Calculations on MoTeSe in P-3m1 with HSE06 yield a computed direct gap Eg^dir of 1.62 eV.

Calculations on Sr2GeP4 in I-42d with HSE06 yield a computed direct gap Eg^dir of 1.32 eV.

With HSE06, we obtain for Hg4B4O8·H2O in C2 a computed direct gap Eg^dir of 4.33 eV.

Calculations on RbYO2 in R-3m with HSE06 yield a computed direct gap Eg^dir of 5.33 eV, a ρ of 5.02 g/cm³ and an E_compound − E_competing phases of -96 meV per atom.

With HSE06, we obtain for Li2B3N3I2 in P321 a computed direct gap Eg^dir of 5.24 eV.

With HSE06, we obtain for pyrochlore-type scandium disilicate a computed direct gap Eg^dir of 5.75 eV.

With HSE06, we obtain for gold(I) chloride in I4_1/amd a computed direct gap Eg^dir of 2.38 eV.

With HSE06, we obtain for MgPtO3 in R3c a computed direct gap Eg^dir of 2.82 eV and a computed Eg (with SOC) of 2.73 eV.